DFT results

I/NiSi2(111) adlayer system with atomic I on the Si termination (lateral cell area: 1.15 nm²) was studied in rev-vdW-DF2 (remark: not checked against measurements), where its mean formation energy per adsorbate (0.9 per nm², against I2(g)) equals -1.40 eV, its mean formation energy per adsorbate (1.7 per nm², against I2(g)) equals -1.41 eV, its mean formation energy per adsorbate (2.6 per nm², against I2(g)) equals -1.39 eV, its mean formation energy per adsorbate (3.5 per nm², against I2(g)) equals -1.33 eV, its mean formation energy per adsorbate (4.3 per nm², against I2(g)) equals -1.28 eV and its mean formation energy per adsorbate (5.2 per nm², against I2(g)) equals -1.23 eV.